Simulation summary

4H-SiC (space group P63mc), complex of Si-site vanadium and a Si-on-C antisite, 4H polytype, charge 0, spin 1/2, on the quasi-cubic site of C and the quasi-cubic site of Si, about C1 symmetry, nucleus: V with 4 C at 1.90 to 2.40 Å and 2 Si at 2.28 to 2.61 Å, part of the defect and with the most spin by PBEsol on HSE06 geometries (remark: not checked against measurements) -> quadrupole coupling eQVzz/h of ⁵¹V 3.32 MHz